Calculated properties

At the HSE06 level, CoFeGe4 (Cmmm, orthorhombic) shows a net magnetic moment of 0.28 μB/atom.
At the TM level, Co2FeAl (P4/mmm) shows a net magnetic moment of 1.23 μB/atom. Experiment gives Co2FeAl (Heusler, Fm-3m) a saturation moment per atom of 1.3 μB (polycrystal, 4.2 K, SQUID magnetometry).
At the r²SCAN+rVV10 level, VS2 (Pa-3) shows a net magnetic moment of 1.00 μB/atom.
At the r²SCAN level, NiWO4 (P2/c) (-1% biaxial strain in the (001) plane) (remark: not the ground state) shows a net magnetic moment of 0.33 μB/atom.